DFT results

| Formula | System | Theory | Remark | Adsorption energy of the intact molecule, negative when bound [eV] |
|---|---|---|---|---|
| bare W(110) slab | (cyclopentadienyl)tris(dimethylamido)hafnium adsorbed on a full inhibitor layer of iodoethane (bound by EtI → C2H4* + I* + ½ H2; 2.7 per nm²), less one molecule per cell,, in-plane cell area 1.48 nm² | rev-vdW-DF2//r2SCAN+rVV10 | not checked against measurements; the inhibitors move aside, over an unknown barrier; the reference layer relaxed to a lower form | -1.10 |